α-cristobalite SiO2(101) slab bearing 4.9 single silanols (≡Si-OH) per square nanometer of surface, band of the Si-O stretch of OH bonded to Si (mixed with the bend of OH bonded to Si; motion of the slab's own bonds; the higher in wavenumber of 2 such; one mode per cell) at the reacting site after the step O-HfCl2(OH)* + H2O → O-HfCl(OH)2* + HCl (earlier: HfCl4 binds at O-H and loses Cl as HCl, then H2O replaces the grafted group's Cl with OH, releasing HCl), cell covering 1.6 square nanometres by r2SCAN+rVV10 (remark: the product may have lower forms) => d_avg of the bonds involved in the stretching mode 1.614 Å, k∥ (Cartesian, interatomic, along the bond) 28.0 eV/Å², relative weight of the specified vibration in the band 40 %
θ-TaN(0001), with a full layer of NH in the places of the next N, band of the antisymmetric Ta-N stretch of NH bonded to three Ta (the lower in wavenumber of 2 such; 17 modes per cell), cell covering 0.9 square nanometres by rev-vdW-DF2 (remark: an idealized termination) => d_avg of the bonds involved in the stretching mode 2.100 Å